{"formula": "PtNiGe", "sg": "P4/nmm", "xc": "r2SCAN", "volume [Å³ per atom]": 14}
{"formula": "TaAu3", "sg": "#59", "xc": "PET-OMat-S (machine-learned potential)", "remark": "without LO-TO splitting", "highest zone-center phonon frequency [cm⁻¹]": 162}
{"formula": "InGaAlP3", "sg": "P3m1", "case": "+1.5% biaxial strain in the (0001) plane", "xc": "PBEsol", "energy relative to the unstrained cell [meV/atom]": 4.857, "mean in-plane stress, positive in tension [GPa]": 2.374}
{"formula": "MnIr3", "sg": "P4/mmm", "xc": "PBEsol", "remark": "not the ground state", "net magnetic moment [μB per atom]": 0.0}
{"formula": "Li2PbSSe2", "sg": "#36", "xc": "HSE06", "volume [Å³ per atom]": 26}
{"formula": "ordered BaScAs0.5P0.5", "sg": "#74", "xc": "r2SCAN+SOC", "volume [Å³ per atom]": 33}
{"formula": "LuTi2Al2Ga2", "sg": "#44", "xc": "HSE06", "density of states within about 0.4 eV of the Fermi level [states/eV per atom]": 0.576, "highest zone-centre vibration of the computed cell [cm⁻¹]": 377.8, "energy of mixing from LuTi2Ga4 and LuTi2Al4 in the I4/mmm structure [meV/atom]": -1.572}
{"formula": "Rb2CP2", "sg": "C2/m", "xc": "HSE06", "calculated band gap [eV]": 2.3}
{"formula": "LiAuH2", "sg": "#166", "xc": "r2SCAN", "volume [Å³ per atom]": 11}
{"formula": "Co2Sn2Ge", "sg": "#164", "xc": "RPA@r2SCAN", "formation energy [eV per atom]": 0.0}
{"formula": "WNi3", "sg": "Pm-3m", "xc": "HISS", "density of states within about 0.2 eV of the Fermi level [states/eV per atom]": 0.412, "spin polarisation near the Fermi level [%]": 92.46, "largest spin moment on one atom [μB]": 0.980}
{"formula": "Sn7Ge3PbSi", "sg": "#156", "xc": "PET-MAD-S 1.6 (machine-learned potential)", "elastic constant C44 [GPa]": 19.99, "highest zone-centre vibration of the computed cell [cm⁻¹]": 302.2, "energy of mixing from Sn7Ge3Si2 and Sn7Ge3Pb2 in the P3m1 structure [meV/atom]": 9.979, "Poisson's ratio (Hill average)": 0.292, "longitudinal speed of sound in a polycrystal [km/s]": 3.672, "transverse speed of sound in a polycrystal [km/s]": 1.990}
{"formula": "Nb3Sb", "sg": "Pm-3n", "case": "at 4 GPa", "xc": "r2SCAN", "remark": "doubtful", "density of states within about 0.2 eV of the Fermi level [states/eV per atom]": 0.495}
{"formula": "CoNiGe4", "sg": "R-3m", "xc": "MACE-MPA-0 (machine-learned potential)", "bulk modulus [GPa]": 124}
{"formula": "AlB3As4", "sg": "#160", "case": "pressurized to 20 GPa", "xc": "PBEsol", "lowest optical phonon at the zone centre (negative if imaginary) [cm⁻¹]": 38.35}
{"formula": "ordered Cd0.5Zn0.5Se0.5Te0.5", "sg": "#24", "case": "pressurized to 2 GPa", "xc": "Stillinger-Weber (force field)", "remark": "without LO-TO splitting", "highest zone-center phonon frequency [cm⁻¹]": 310}